Within optB88-vdW, the (100) surface of Ca2Pt2In [C2/c] (9.7 Å film) (remark: doubtful: it includes the strain energy of another functional's geometry) is found to have a surface energy of 1.12 J/m2.
Within DFT-PBEsol, the (11-20) rhombohedral ordered ZnS0.5Te0.5 surface [R3m, #160] (4.0 Å film) is found to have a surface energy of 0.25 J/m2.